{"formula": "amorphous Si3N4 with surface densities of 4.3 NH2 and 4.3 NH per nm²", "case": "reaction [C8H17O3P]H* + HfCl4 → [C8H17O3P]HfCl3* + HCl at a full inhibitor layer of octylphosphonic acid (bound by OctPO3H2 + NH2* → PC8H18O3* + NH3; 4.3 per nm²), A = 1.16 nm² per cell", "xc": "r2SCAN+rVV10", "remark": "not checked against measurements; a chelated product may be lower; its edge-sharing tetrahedra may be unusually reactive; one patch of a glass that a learned potential made; the slab has a lower form", "reaction energy (from the separated reactants to the separated products) [eV]": 0.59}
{"formula": "disordered RuO2 on Ru(0001) with an OH density of 3.8 nm⁻² (ruthenium native-oxide model)", "case": "reaction O-H* + CoCp2 → O-Co(C5H5)* + CpH (CoCp2 = bis(cyclopentadienyl)cobalt), A = 1.57 nm² per cell", "xc": "RPBE//r2SCAN+rVV10", "remark": "not checked against measurements; its electronic state is in doubt; one patch of a glass that a learned potential made", "reaction energy (from the separated reactants to the adsorbed products) [eV]": 1.15, "reaction energy (from the separated reactants to the separated products) [eV]": 1.22, "reaction energy (from the separated reactants to the separated products, with the surface annealed) [eV]": 0.60, "desorption energy of the gaseous product [eV]": 0.07}